{"compound": "BaIO₆Tl", "space_group": "P312", "method": "PBEsol+D3", "volume per atom [A^3/atom]": 17}
{"compound": "AgAl₂Cu", "space_group": "Cm", "method": "r²SCAN", "calculated electronic band gap [eV]": 0.0}
{"compound": "InIBr2", "space_group": "Cm", "method": "r2SCAN+D3(BJ)", "remark": "doubtful", "mh* (harmonic average over directions) [m_e]": 1.282}
{"compound": "FInO₃Sr₂", "space_group": "P4/nmm", "method": "HSE06", "volumetric mass density [g cm⁻³]": 5.377, "⟨dNN⟩ [angstrom]": 2.220, "unit-cell parameter a [angstrom]": 4.100, "unit-cell edge length c [angstrom]": 13.12, "average distance from the Sr site to the atoms in its nearest-neighbour shell [angstrom]": 2.491}
{"compound": "SnTe", "space_group": "Pnma", "system": "at 2 GPa", "method": "rVV10", "remark": "without LO-TO splitting", "top zone-centre optical mode [cm^-1]": 135}
{"compound": "ordered GeSe₀.₅Te₀.₅", "space_group": "R3m", "method": "HSE06", "calculated electronic band gap [eV]": 0.5}
{"compound": "SSeSnSr", "space_group": "P4/mmm", "system": "on the lattice of SrPbSSe", "method": "r²SCAN", "remark": "without LO-TO splitting", "top zone-centre optical mode [cm^-1]": 201}
{"compound": "Cd₃S₂Te₄Zn₃", "space_group": "Cm", "system": "+1.5% biaxial strain in the (001) plane, other dimensions held", "method": "PET-OMAD-S (machine-learned potential)", "E(ε) − E(0) [meV/atom]": 4.290, "average in-plane normal stress (+ tensile, − compressive) [GPa]": 1.569}
{"compound": "MgRuSc₂", "space_group": "P4/mmm", "system": "at 1.5 GPa", "method": "HSE06", "lowest ω_opt(Γ) (< 0 if imaginary) [cm^-1]": 148.0}
{"compound": "ordered Zn₀.₅Cd₀.₅Cl₂", "space_group": "P222₁", "method": "r2SCAN+D3(BJ)-ATM", "one-third of the trace of the high-frequency dielectric tensor": 2.841, "long-wavelength index of refraction (isotropic average)": 1.685}
{"compound": "Hf₂S₃Se₃Sn", "space_group": "P3m1", "system": "+3% biaxial strain in the (0001) plane, other dimensions held", "method": "HSE06+D3(BJ)", "calculated direct band gap [eV]": 1.972, "E(ε) − E(0) [meV/atom]": 20.10, "average in-plane normal stress (+ tensile, − compressive) [GPa]": 4.611}
{"compound": "HfSeTe₂", "space_group": "P2₁/m", "method": "r2SCAN+D3(BJ)", "calculated electronic band gap [eV]": 0.0}
{"compound": "ordered Sc₀.₅In₀.₅N", "space_group": "R3̄m", "system": "+0.8% biaxial strain in the (0001) plane", "method": "r²SCAN", "unit-cell parameter a [angstrom]": 3.291, "unit-cell edge length c [angstrom]": 15.62, "volumetric mass density [g cm⁻³]": 6.383, "⟨dNN⟩ [angstrom]": 2.287, "shortest Sc–neighbor distance in the first coordination shell [angstrom]": 2.271, "maximum first-shell bond length around scandium [angstrom]": 2.271}
{"compound": "Sc6AlGaSi4", "space_group": "C2/m", "system": "-0.8% biaxial strain in the (001) plane", "method": "r²SCAN", "calculated electronic band gap [eV]": 0.0}
{"compound": "Co₂IrLa", "space_group": "C2/m", "method": "HSE06", "density of states N(E) averaged over approximately EF ± 0.2 eV [states/eV per atom]": 0.347, "spin polarization near the Fermi level [%]": 4.71, "largest on-site spin moment [μB]": 2.063}
{"compound": "BaCaNi", "space_group": "P2₁/m", "method": "r²SCAN", "shortest Ni–neighbor distance in the first coordination shell [angstrom]": 2.430, "maximum first-shell bond length around nickel [angstrom]": 2.430}